{"formula": "TbNi2Ge2", "sg": "I4/mmm", "xc": "r2SCAN", "states at the Fermi level [per eV per atom]": 0.61}